Simulation summary

B3LYP-D4/C-PCM predicts that the first transition state in the aqueous cleavage of the Si-P bond of SiH2(OH)-PH2 (a cluster model of phosphorus-doped silicon) by OH⁻ with N(CH3)4⁺ (3 further explicit waters, etchant at 1 mol/L, its parts already together, associative path; at this point: Si-O forms and H transfer) has a distance between the central Si and the leaving P of 2.267 Å, a magnitude of the unstable-mode frequency of 139 1/cm, a silicon–oxygen separation along the forming bond of 2.494 Å and an entering group–reaction centre–leaving group angle of 80 deg.